Computed values

Q: What does r2SCAN give for diamond (space group Fd-3m) doped with 1.56 at.% substitutional thallium on carbon sites (2.8×10²¹ atoms/cm³) (periodic array of neutral dopants, at the undoped r2SCAN lattice, site symmetry -43m) (remark: not checked against measurements)?
A: The mean nearest-neighbor distance of Tl is 1.923 Å, the displacement of Tl from the lattice site is 0.00 Å, the magnetic moment per dopant is 0.99 μB and the mean nearest-neighbor distance of the replaced atom in the undoped host is 1.541 Å.